Calculated properties

compound & case & functional & remark & energy of adsorption before reaction (negative = favourable) [eV] \\
\hline
F-terminated Si(111) (one F per surface Si atom) & etch step (*Si)SiF3 + H2O(g) → *SiH + SiF3(OH)(g) (H2O breaking the last Si-Si back bond; once the site has reacted with 2 F2), computational cell spanning 1.15 nm² in the surface plane & r2SCAN+rVV10 & not checked against measurements; an adsorbed atom starts beneath the surface & -0.45 \\